| Compound | Symmetry | Case | Method | Remark | Result |
|---|---|---|---|---|---|
| ScHfZnIn | P4mm | - | r2SCAN meta-GGA | - | ρ$_{0λ}$ within the basal plane 16.23 10⁻¹⁶ Ω m²; ρλ along the c-axis 38.93 10⁻¹⁶ Ω m² |
| MgSc$_2$Zr | P4/mmm, #123 | - | r2SCAN meta-GGA | - | ρ$_{0λ}$ within the basal plane 14.26 10⁻¹⁶ Ω m²; ρλ along the c-axis 56.71 10⁻¹⁶ Ω m² |
| gold (Au) | - | -0.75% uniaxial deformation along [111] | r²SCAN+D4 | - | ρ$_{0λ}$ within the basal plane 8.410 10⁻¹⁶ Ω m²; ρλ along the c-axis 8.407 10⁻¹⁶ Ω m² |
| AlMo | P4/nmm, #129 | - | r2SCAN meta-GGA | - | ρ$_{0λ}$ within the basal plane 10.89 10⁻¹⁶ Ω m²; ρλ along the c-axis 21.21 10⁻¹⁶ Ω m² |
| PdS$_2$V | P$\bar{6}$m2, #187 | - | r2SCAN meta-GGA | - | ρ$_{0λ}$ within the basal plane 15.37 10⁻¹⁶ Ω m²; ρλ along the c-axis 21.78 10⁻¹⁶ Ω m² |
| AuInMg$_2$ | P4/mmm, #123 | - | DFT (PBEsol) | doubtful | ρ$_{0λ}$ within the basal plane 9.000 10⁻¹⁶ Ω m² |
| ordered ScTe$_{0.5}$Se$_{0.5}$ | P$\bar{6}$m2, #187 | +4.5% strain along [0001], no Poisson relaxation | r2SCAN meta-GGA | - | ρ$_{0λ}$ within the basal plane 24.29 10⁻¹⁶ Ω m²; ρλ along the c-axis 17.64 10⁻¹⁶ Ω m²; E$_{strained}$ − E$_{unstrained}$ 18.92 meV atom⁻¹; applied uniaxial stress (σ > 0 for tension) 5.561 GPa |
| LaAgGa2Al | I-4m2 | - | DFT (PBEsol) | - | ρ$_{0λ}$ within the basal plane 20.50 10⁻¹⁶ Ω m²; ρλ along the c-axis 30.74 10⁻¹⁶ Ω m²; ν$_H$ 0.249; isotropic aggregate V$_P$ 4.769 km s⁻¹; aggregate shear-wave velocity V$_S$ 2.758 km s⁻¹; θ$_D$^el 336.5 K |
| HfNiSc | P4/nmm, #129 | - | DFT (PBEsol) | - | ρ$_{0λ}$ within the basal plane 13.40 10⁻¹⁶ Ω m²; ρλ along the c-axis 14.39 10⁻¹⁶ Ω m²; ν$_H$ 0.333; isotropic aggregate V$_P$ 4.303 km s⁻¹; aggregate shear-wave velocity V$_S$ 2.153 km s⁻¹; θ$_D$^el 268.8 K |
| ordered In$_{0.5}$Ga$_{0.5}$ | P$\bar{6}$m2, #187 | - | DFT (PBEsol) | - | ρ$_{0λ}$ within the basal plane 7.058 10⁻¹⁶ Ω m²; ρλ along the c-axis 6.061 10⁻¹⁶ Ω m² |
| Mo$_2$NiRu | P4/mmm, #123 | - | r2SCAN meta-GGA | - | ρ$_{0λ}$ within the basal plane 7.552 10⁻¹⁶ Ω m²; ρλ along the c-axis 7.272 10⁻¹⁶ Ω m² |
| Ta$_3$V | P4/mmm, #123 | keeping the VW$_3$ lattice | r2SCAN meta-GGA | - | ρ$_{0λ}$ within the basal plane 3.904 10⁻¹⁶ Ω m²; ρλ along the c-axis 3.740 10⁻¹⁶ Ω m² |
| ZnZr | P$\bar{3}$m1, #164 | - | r2SCAN meta-GGA | - | ρ$_{0λ}$ within the basal plane 10.62 10⁻¹⁶ Ω m²; ρλ along the c-axis 23.04 10⁻¹⁶ Ω m² |
| Au$_2$SrZn | R$\bar{3}$m, #166 | keeping the SrRh$_2$Zn lattice | r2SCAN meta-GGA | - | ρ$_{0λ}$ within the basal plane 10.39 10⁻¹⁶ Ω m²; ρλ along the c-axis 30.17 10⁻¹⁶ Ω m² |
| Ag$_3$Mg | I4/mmm, #139 | - | r2SCAN meta-GGA | - | ρ$_{0λ}$ within the basal plane 8.985 10⁻¹⁶ Ω m²; ρλ along the c-axis 8.473 10⁻¹⁶ Ω m² |
| LaNiZnSi | R3m | - | r2SCAN meta-GGA | - | ρ$_{0λ}$ within the basal plane 13.09 10⁻¹⁶ Ω m²; ρλ along the c-axis 18.10 10⁻¹⁶ Ω m² |
| HfTiTaPd | P4mm | - | DFT (PBEsol) | - | ρ$_{0λ}$ within the basal plane 7.202 10⁻¹⁶ Ω m²; ν$_H$ 0.376 |
| B$_2$CoNiSc | I$\bar{4}$m2, #119 | - | DFT (PBEsol) | - | ρ$_{0λ}$ within the basal plane 12.97 10⁻¹⁶ Ω m²; ρλ along the c-axis 6.438 10⁻¹⁶ Ω m²; ν$_H$ 0.223; isotropic aggregate V$_P$ 8.296 km s⁻¹; aggregate shear-wave velocity V$_S$ 4.951 km s⁻¹; θ$_D$^el 760.0 K |
| CaScS2 | R-3m | - | r2SCAN meta-GGA | - | ρ$_{0λ}$ within the basal plane 13.75 10⁻¹⁶ Ω m²; ρλ along the c-axis 22.92 10⁻¹⁶ Ω m² |
| YScCd | I4mm | - | r2SCAN meta-GGA | - | ρ$_{0λ}$ within the basal plane 13.11 10⁻¹⁶ Ω m²; ρλ along the c-axis 18.87 10⁻¹⁶ Ω m² |
| SnTi$_2$Zn | I4/mmm, #139 | - | r2SCAN meta-GGA | - | ρ$_{0λ}$ within the basal plane 10.85 10⁻¹⁶ Ω m²; ρλ along the c-axis 13.72 10⁻¹⁶ Ω m² |
| La$_2$SbTe | R$\bar{3}$m, #166 | - | r2SCAN meta-GGA | - | ρ$_{0λ}$ within the basal plane 21.51 10⁻¹⁶ Ω m²; ρλ along the c-axis 21.63 10⁻¹⁶ Ω m² |
| AlPt$_2$ | I4/mmm, #139 | - | DFT (PBEsol) | - | ρ$_{0λ}$ within the basal plane 8.914 10⁻¹⁶ Ω m²; ρλ along the c-axis 8.453 10⁻¹⁶ Ω m² |
| AlMgNi$_2$ | P4/mmm, #123 | - | r2SCAN meta-GGA | - | ρ$_{0λ}$ within the basal plane 7.943 10⁻¹⁶ Ω m²; ρλ along the c-axis 8.452 10⁻¹⁶ Ω m² |
| AuSb | I4/mmm, #139 | - | DFT (PBEsol) | - | ρ$_{0λ}$ within the basal plane 7.662 10⁻¹⁶ Ω m²; ρλ along the c-axis 6.161 10⁻¹⁶ Ω m² |
| molybdenum monoarsenide (MoAs) | P$\bar{6}$m2, #187 | -1% uniaxial deformation along [0001] | DFT (PBEsol) | - | ρ$_{0λ}$ within the basal plane 13.36 10⁻¹⁶ Ω m²; ρλ along the c-axis 10.16 10⁻¹⁶ Ω m²; E$_{strained}$ − E$_{unstrained}$ 1.427 meV atom⁻¹; applied uniaxial stress (σ > 0 for tension) -3.043 GPa |
| Ga$_2$PdV | P4/mmm, #123 | - | r2SCAN meta-GGA | - | ρ$_{0λ}$ within the basal plane 14.40 10⁻¹⁶ Ω m²; ρλ along the c-axis 9.021 10⁻¹⁶ Ω m² |
| Ru2CuNi | P4mm | on the lattice of Ru2PtNi | r2SCAN meta-GGA | - | ρ$_{0λ}$ within the basal plane 5.481 10⁻¹⁶ Ω m²; ρλ along the c-axis 9.796 10⁻¹⁶ Ω m² |
| Ag2Ni3In | R-3m | - | DFT (PBEsol) | - | ρ$_{0λ}$ within the basal plane 10.42 10⁻¹⁶ Ω m²; ρλ along the c-axis 12.85 10⁻¹⁶ Ω m²; ν$_H$ 0.347; isotropic aggregate V$_P$ 4.566 km s⁻¹; aggregate shear-wave velocity V$_S$ 2.207 km s⁻¹; θ$_D$^el 304.4 K |
| Sn$_2$YZn | I4/mmm, #139 | - | r2SCAN meta-GGA | - | ρ$_{0λ}$ within the basal plane 12.88 10⁻¹⁶ Ω m²; ρλ along the c-axis 16.52 10⁻¹⁶ Ω m² |
| ZrAu | P4/nmm | - | DFT (PBEsol) | - | ρ$_{0λ}$ within the basal plane 11.75 10⁻¹⁶ Ω m²; ρλ along the c-axis 16.65 10⁻¹⁶ Ω m² |
| Hf$_3$Mo$_2$Pd | P4/mmm, #123 | - | DFT (PBEsol) | - | ρ$_{0λ}$ within the basal plane 7.708 10⁻¹⁶ Ω m²; ρλ along the c-axis 13.87 10⁻¹⁶ Ω m²; ν$_H$ 0.344; isotropic aggregate V$_P$ 4.389 km s⁻¹; aggregate shear-wave velocity V$_S$ 2.143 km s⁻¹; θ$_D$^el 275.1 K |